r2SCAN predicts that the Si(310) surface (Fd-3m, No. 227) (18.1 Å slab, with a stepped cut in a cell of 10.18 × 10.18 Å at 115°, on one of the slab's two faces, for the outermost Si atom) has a Bader charge (the lower of its 2 distinct values) of 0.24 e, a Bader charge (the higher of its 2 distinct values) of 0.31 e, a shortest Si-Si distance (the lower of its 2 distinct values) of 2.283 Å and a shortest Si-Si distance (the higher of its 2 distinct values) of 2.312 Å.